First-principles data

According to r²SCAN+rVV10, La4GeS3 [R-3m] has a reflectance (450 nm) of 28 %, a reflectance (550 nm) of 28 %, a reflectance (633 nm) of 24 % and a reflectance (650 nm) of 23 %.

According to r²SCAN+U, FeAl2O4 [I41/amd] has a mean electron mass of 1.10 electron masses.